Computed values

LAK on r2SCAN geometries predicts that a Ga atom (bonded to 5 O; 3.75 Å from the defect) at an O vacancy holding two H (charge 0; as two H on metals; the missing O was bonded to 1 In and 2 Ga; nearest metals Ga at 1.8 Å, In at 2.2 Å, Ga at 2.4 Å, Ga at 3.4 Å and Ga at 3.8 Å) in a-In–Ga–Zn–O with cation ratio In:Ga:Zn = 2:3:1 (remark: such values missed their lab check; a learned potential made the glass) has a ⁷¹Ga NMR quadrupolar coupling parameter C_Q of -10.5 MHz.
LAK on r2SCAN geometries predicts that a Ga atom (neighbours O at 1.84, 1.86 and 1.91 Å; H at 1.58 Å; nearest metal Zn at 2.96 Å; 1.58 Å from the defect) at an O vacancy holding one H (charge +1; as H on metal; the missing O was bonded to 1 Ga and 3 Zn; nearest metals Ga at 1.7 Å, Zn at 2.2 Å, Zn at 2.3 Å, Zn at 2.6 Å and Zn at 3.4 Å) in amorphous GaZnO_x (Ga/Zn = 1/2) (remark: such values missed their lab check; a learned potential made the glass; the sign means little, as η is near 1) has a ⁷¹Ga NMR quadrupolar coupling parameter C_Q of 18.6 MHz and an asymmetry parameter of the nuclear quadrupole interaction of 0.98.
LAK on r2SCAN geometries predicts that a Ga atom (bonded to 4 O; 3.72 Å from the defect) at an O vacancy (charge +2; the missing O was bonded to 1 In, 1 Ga and 2 Zn; nearest metals Ga at 1.9 Å, Zn at 2.3 Å, Zn at 2.3 Å, In at 2.8 Å and Zn at 3.4 Å) in a-In–Ga–Zn–O with cation ratio In:Ga:Zn = 1:3:2 (remark: such values missed their lab check; a learned potential made the glass) has a ⁷¹Ga NMR quadrupolar coupling parameter C_Q of 6.9 MHz.
HSE06 on r2SCAN geometries gives a Ga atom (with a share of the trapped electrons; neighbours O at 1.94, 1.95, 1.99 and 2.14 Å; nearest metal Ga at 2.44 Å; 1.71 Å from the defect) at an O vacancy with one H 3.0 Å away (charge -1; as H on metal; the missing O was bonded to 3 Ga; the metals nearest to the vacant site are Ga at 1.4 Å, Ga at 1.7 Å, Ga at 2.2 Å, Ga at 3.5 Å and Ga at 3.5 Å) in amorphous InGaO_x (In/Ga = 1/5) (remark: such values missed their lab check; a learned potential made the glass; metals trap two of the electrons, and in HSE06 such forms are almost never as stable as charge +1; includes a lasting rearrangement of the glass) a ⁷¹Ga NMR quadrupolar coupling parameter C_Q of -23.7 MHz and an asymmetry parameter of the nuclear quadrupole interaction of 0.82.
r2SCAN meta-GGA predicts that a Ga atom (bonded to 4 O at 1.84 to 1.91 Å) (the lower in coupling of 2 such) in a-In–Ga–Zn–O with cation ratio In:Ga:Zn = 1:2:1 (undefected host, quenched structure no. 6) (remark: such values missed their lab check; a learned potential made the glass) has a ⁷¹Ga NMR quadrupolar coupling parameter C_Q of 24.3 MHz and an asymmetry parameter of the nuclear quadrupole interaction of 0.36.
HSE06 on r2SCAN geometries predicts that a Ga atom (bonded to 4 O; 2.97 Å from the defect) at an O vacancy holding one H (charge +1; as H on metal; the missing O was bonded to 2 Ga and 1 Zn; nearest metals Ga at 1.7 Å, Zn at 1.8 Å, Ga at 3.0 Å, Zn at 3.3 Å and Ga at 3.5 Å) in amorphous GaZnO_x (Ga/Zn = 2/1) (remark: such values missed their lab check; a learned potential made the glass) has a ⁷¹Ga NMR quadrupolar coupling parameter C_Q of 17.9 MHz.
HSE06 on r2SCAN geometries gives a Ga atom (bonded to 4 O at 1.82 to 1.94 Å) in a-In–Ga–Zn–O with cation ratio In:Ga:Zn = 1:1:2 (undefected host, quenched structure no. 7) (remark: such values missed their lab check; a learned potential made the glass) a ⁷¹Ga NMR quadrupolar coupling parameter C_Q of 22.0 MHz.
HSE06 on r2SCAN geometries gives a Ga atom (bonded to 5 O; 3.99 Å from the defect) at interstitial H (charge -1; as a hydroxyl; nearest metals Ga at 2.5 Å, In at 2.7 Å, In at 2.9 Å, In at 2.9 Å and In at 3.0 Å) in a-In–Ga–Zn–O with cation ratio In:Ga:Zn = 3:2:1 (remark: such values missed their lab check; a learned potential made the glass; it may ionize in a larger cell; metals trap two of the electrons, and in HSE06 such forms are almost never as stable as charge +1; includes a lasting rearrangement of the glass) a ⁷¹Ga NMR quadrupolar coupling parameter C_Q of 18.1 MHz.
LAK on r2SCAN geometries gives a Ga atom (bonded to 4 O; 3.55 Å from the defect) at an O vacancy (charge 0; the missing O was bonded to 3 Ga; nearest metals Ga at 1.5 Å, In at 2.2 Å, Ga at 2.8 Å, Ga at 2.9 Å and Ga at 3.4 Å) in amorphous InGaO_x (In/Ga = 1/2) (remark: such values missed their lab check; a learned potential made the glass; the sign means little, as η is near 1) a ⁷¹Ga NMR quadrupolar coupling parameter C_Q of -17.5 MHz.
r2SCAN meta-GGA gives a Ga atom (bonded to 4 O at 1.81 to 1.92 Å) (the higher in coupling of 2 such) in amorphous In-Ga-Zn oxide (In:Ga:Zn = 1:4:1) (defect-free, quenched sample 3) (remark: such values missed their lab check; a learned potential made the glass) a ⁷¹Ga NMR quadrupolar coupling parameter C_Q of 25.7 MHz and an asymmetry parameter of the nuclear quadrupole interaction of 0.34.
HSE06 on r2SCAN geometries predicts that a Ga atom (bonded to 4 O; 3.78 Å from the defect) at an O vacancy holding two H (charge 0; as two H on metals; the missing O was bonded to 2 Ga and 1 Zn; nearest metals Ga at 1.7 Å, Ga at 2.0 Å, Zn at 2.4 Å, Zn at 3.0 Å and Zn at 3.3 Å) in amorphous GaZnO_x (Ga/Zn = 1/1) (remark: such values missed their lab check; a learned potential made the glass; the sign means little, as η is near 1) has a ⁷¹Ga NMR quadrupolar coupling parameter C_Q of 13.4 MHz.
LAK on r2SCAN geometries gives a Ga atom (bonded to 5 O; 3.86 Å from the defect) at interstitial H (charge -1; as a hydroxyl; nearest metals In at 2.6 Å, In at 2.6 Å, In at 2.7 Å, Ga at 3.1 Å and In at 3.1 Å) in a-In–Ga–Zn–O with cation ratio In:Ga:Zn = 4:1:1 (remark: such values missed their lab check; a learned potential made the glass; metals trap two of the electrons, and in HSE06 such forms are almost never as stable as charge +1; includes a lasting rearrangement of the glass) a ⁷¹Ga NMR quadrupolar coupling parameter C_Q of 16.8 MHz.
HSE06 on r2SCAN geometries predicts that a Ga atom (bonded to 4 O; 2.96 Å from the defect) at interstitial H (charge -1; as H on metal; nearest metals Zn at 1.6 Å, Ga at 2.6 Å, Zn at 2.7 Å, Zn at 3.0 Å and Ga at 3.0 Å) in amorphous Ga-Zn oxide (Ga:Zn = 1:5) (remark: such values missed their lab check; a learned potential made the glass; usually not the lowest form at this charge; includes a lasting rearrangement of the glass; the sign means little, as η is near 1) has a ⁷¹Ga NMR quadrupolar coupling parameter C_Q of 11.9 MHz.
HSE06 on r2SCAN geometries predicts that a Ga atom (bonded to 5 O; 2.86 Å from the defect) at interstitial H (charge +1; as a hydroxyl; nearest metals Ga at 2.3 Å, Zn at 2.4 Å, Zn at 2.5 Å, Zn at 2.5 Å and Ga at 2.9 Å) in low-density amorphous InGaZnO₄ (5.53 g/cm³) (remark: such values missed their lab check; a learned potential made the glass) has a ⁷¹Ga NMR quadrupolar coupling parameter C_Q of -18.5 MHz.
LAK on r2SCAN geometries gives a Ga atom (bonded to 5 O; 3.15 Å from the defect) at interstitial H (charge -1; as a hydroxyl; nearest metals Ga at 2.3 Å, Ga at 2.3 Å, Zn at 3.0 Å, Ga at 3.0 Å and Ga at 3.1 Å) in amorphous Ga-Zn oxide (Ga:Zn = 5:1) (remark: such values missed their lab check; a learned potential made the glass; the structure isn't a minimum in HSE06; metals trap two of the electrons) a ⁷¹Ga NMR quadrupolar coupling parameter C_Q of -6.5 MHz.
HSE06 on r2SCAN geometries gives a Ga atom (bonded to 4 O at 1.81 to 1.85 Å) in a-In–Ga–Zn–O with cation ratio In:Ga:Zn = 1:1:4 (undefected host, quenched structure no. 6) (remark: such values missed their lab check; a learned potential made the glass) a ⁷¹Ga NMR quadrupolar coupling parameter C_Q of 15.5 MHz.
r2SCAN meta-GGA predicts that a Ga atom (bonded to 4 O; 3.95 Å from the defect) at an O vacancy (charge 0; the missing O was bonded to 2 Ga; nearest metals Ga at 1.4 Å, Ga at 1.6 Å, Ga at 2.7 Å, Ga at 3.6 Å and Ga at 3.6 Å) in Ga₂O₃ (amorphous) (remark: such values missed their lab check; a learned potential made the glass) has a ⁷¹Ga NMR quadrupolar coupling parameter C_Q of -16.6 MHz and an asymmetry parameter of the nuclear quadrupole interaction of 0.47.
r2SCAN meta-GGA gives a Ga atom (bonded to 5 O; 3.61 Å from the defect) at an O vacancy (charge +2; the missing O was bonded to 3 In; nearest metals In at 2.4 Å, In at 2.6 Å, In at 2.8 Å, In at 2.8 Å and Ga at 2.9 Å) in amorphous InGaO_x (In/Ga = 3/1) (remark: such values missed their lab check; a learned potential made the glass; the sign means little, as η is near 1) a ⁷¹Ga NMR quadrupolar coupling parameter C_Q of 20.7 MHz and an asymmetry parameter of the nuclear quadrupole interaction of 1.